Computed values

[HSE06] RbVBr3 (P63/mmc): magnetic moment per atom = 0.6 μ_B/atom
[LDA] dimanganese arsenide (F-43m), (110)-oriented surface, thickness t = 9.7 Å (remark: doubtful): magnetic moment per atom = 0.3 μ_B/atom
[vdW-DF2] Ni5O8 (C2/m) (remark: not the ground state): magnetic moment per atom = 0.3 μ_B/atom
[r²SCAN] dimolybdenum carbide, thin film exposing the (11-20) face, thickness ~10 Å, Cr replacing the outermost Mo atoms: magnetic moment per atom = 0.7 μ_B/atom
[r²SCAN] VFe2Pd6 (Fmmm) (remark: doubtful): magnetic moment per atom = 0.6 μ_B/atom
[r²SCAN] Fe6CoPt2Ni (P4mm), (110)-oriented surface, thickness t = 5.8 Å: magnetic moment per atom = 2.2 μ_B/atom
[BEEF-vdW] CaMn2NP (Cmcm): magnetic moment per atom = 0.6 μ_B/atom
[r2SCAN+rVV10] C15 LaCo2 (Fd-3m): magnetic moment per atom = 0.5 μ_B/atom
[HSE06] Rb2MgMnF6 (P4/mmm) (remark: not the ground state): magnetic moment per atom = 0.5 μ_B/atom
[r²SCAN] V2FeCoPtNi3 (Imm2): magnetic moment per atom = 0.8 μ_B/atom
[PBEsol+SOC] Ni4Zn (I4/m): magnetic moment per atom = 0.2 μ_B/atom
[HSE06] RuCo3 (P-6m2), (11-20)-oriented surface, thickness t = 7.7 Å: magnetic moment per atom = 1.8 μ_B/atom